Simulation summary

At the HSE12 level, Co1 La1 [R3̄m] shows a density of states within about 0.4 eV of the Fermi level of 0.665 states/eV per atom.

At the r²SCAN+D3(BJ) level, O3 Sr1 V1 [R3̄m] (remark: doubtful: the cells may be in different spin or electronic states, so their differences needn't come from the stated change) shows a density of states within about 0.4 eV of the Fermi level of 0.347 states/eV per atom.

At the hybrid DFT (HSE06) level, MoNiB2 [P21/m] shows a density of states within about 0.4 eV of the Fermi level of 0.205 states/eV per atom.

According to r²SCAN+D3(BJ)+SOC, N substituting for S (site 6 of 6) in NbSnS3Se [P3m1] (1 in 18) has a density of states within about 0.4 eV of the Fermi level of 0.335 states/eV per atom.